Computed values

With r2SCAN meta-GGA, we obtain for a pair made of a missing Cu atom and H in an interstitial position in cuprite copper(I) oxide (charge 0, C3v symmetry, local vibrational mode: the highest of 5, mainly a stretch of O-H) (remark: may depend on the cell's size and k-points) a H→D isotope shift of the defect's harmonic vibrational frequency of -651.7 1/cm, a harmonic H/D frequency ratio with the defect's H replaced by D of 1.359 and a ¹⁶O → ¹⁸O isotope shift of the harmonic frequency for an O atom 1.03 Å from the defect H atom of -10.7 1/cm.

With r2SCAN meta-GGA, we obtain for a pair made of a Ca-on-Ga substitution and F in an interstitial position in gallium(III) nitride (GaN) (charge -1, C1 symmetry, local vibrational mode: the 4th highest of 9, mostly of atoms other than the defect's F, in a phonon gap) (remark: its lab check passed, but had no case like this) a change in harmonic vibrational frequency upon ¹⁵N labeling of one ¹⁴N located 2.42 Å from the F of the defect of -12.1 1/cm.

With r2SCAN meta-GGA, we obtain for a pair made of a Mg-on-Hf substitution and a Si-on-Hf substitution in ordered Hf0.5Zr0.5O2 in Pc (polar orthorhombic phase, Hf and Zr in alternate (001) planes, charge -2, C1 symmetry, local vibrational mode: the 2nd highest of 3) (remark: its lab check passed, but had no case like this) a Δω_harm (²⁸Si→³⁰Si at defect Si) of -10.3 1/cm and a ¹⁶O → ¹⁸O isotope shift of the harmonic frequency for an O atom 1.64 Å from the defect Si atom of -16.2 1/cm.

With r2SCAN meta-GGA, we obtain for B on Si's site next to a vacancy of C in 3C-SiC in F-43m (3C polytype, charge +1, C3v symmetry, local vibrational mode: the only one, mostly of atoms other than the defect's B, 2-fold degenerate, in a phonon gap) (remark: its lab check passed, but had no case like this) a ¹¹B→¹⁰B isotope shift of the harmonic frequency for the defect's B atom of 1.5 1/cm.